Simulation summary

free-standing (001) nanosheet of β-Ga₂O₃ (C2/m) containing 6 layers of cations, indexed on a 12.2 × 3.0 × 5.8 Å cell, 2×1 cell, with 2 × (O replaced by NH) on each face per 37 Å² cell / r²SCAN+rVV10 (remark: not checked against measurements) / tensile (+) or compressive (−) surface stress along the cell's 6.08 Å axis: 2.11 N/m / τ⊥ (surface stress normal to the 6.08 Å cell edge, tension positive): 0.39 N/m / magnitude of the surface stress fxy (x along the 6.08 Å cell edge): 0.49 N/m
a free-standing (11-20) film of 8 cation layers cut from hexagonal (P-3m1) La2O3, indexed on a 3.9 × 3.9 × 6.1 Å cell, bare / r²SCAN+rVV10 (remark: not checked against measurements) / tensile (+) or compressive (−) surface stress along the cell's 6.08 Å axis: -0.29 N/m / τ⊥ (surface stress normal to the 6.08 Å cell edge, tension positive): 1.51 N/m / magnitude of the surface stress fxy (x along the 6.08 Å cell edge): 1.06 N/m